DFT results

With r2SCAN meta-GGA, we obtain for francium potassium chloride (Fr3KCl4) (Cmmm) a bulk elastic modulus of 15 GPa.
With DFT (PBEsol), we obtain for Sr2Y2O5 (C2/m) a bulk elastic modulus of 117 GPa.
With r2SCAN meta-GGA, we obtain for Mn4IrPt3Sn4 intermetallic (P-43m) a bulk elastic modulus of 116 GPa.
With rev-vdW-DF2, we obtain for MgYCu2 intermetallic (Fm-3m) a bulk elastic modulus of 73 GPa.
Calculations on Mg4Ag2InGaS8 (Amm2) with PET-OMat-S (machine-learned potential) yield a bulk elastic modulus of 54 GPa.
With DFT (PBEsol), we obtain for Rb2NaAs (P63/mmc) a bulk elastic modulus of 15 GPa.
With PET-MAD-S 1.6 (machine-learned potential), we obtain for Cs6RbKAu4P4 (Cm) a bulk elastic modulus of 19 GPa.
Calculations on SnGe2SiSe8 (P2) with HSE06 hybrid DFT yield a bulk elastic modulus of 17 GPa.
Calculations on ZrTiFe4Zn40 intermetallic (F-43m) with r2SCAN meta-GGA yield a bulk elastic modulus of 115 GPa.
With PET-OMAD-S (machine-learned potential), we obtain for ZrTiPd intermetallic (P4/mmm) a bulk elastic modulus of 130 GPa.
With DFT (PBEsol), we obtain for magnesium germanide (Mg3Ge2) (P43212) a bulk elastic modulus of 54 GPa.
With r2SCAN meta-GGA, we obtain for Ba3Sc2Bi4 intermetallic (C2/m) a bulk elastic modulus of 25 GPa.
With SevenNet-0 (machine-learned potential), we obtain for VPt4Pd2 (C2/m) a bulk elastic modulus of 210 GPa.
Calculations on Co4PtNi4 intermetallic (I4/mmm) with PET-OMat-S (machine-learned potential) yield a bulk elastic modulus of 192 GPa.
With PET-MAD-S 1.6+D3(BJ) (machine-learned potential), we obtain for Ba3WO6 (tribarium tungstate) (R-3) a bulk elastic modulus of 94 GPa.
Calculations on barium strontium silicide (Ba3SrSi8) (P-3m1) with DFT (PBEsol) yield a bulk elastic modulus of 56 GPa.